| Crystal | Theory | Mo-I distance (new bond in the first product) [Å] | Mo-I Mayer bond order (new bond in the first product) | Hirshfeld charge on the Mo in the first product [e] | H-Cl distance (new bond in the second product) [Å] | H-Cl Mayer bond order (new bond in the second product) |
|---|---|---|---|---|---|---|
| gas-phase formation of MoOClI3 and HCl from MoOCl2I2 and HI by protonolysis | ωB97X-D3(BJ) | 2.73 | 1.04 | 0.60 | 1.28 | 0.99 |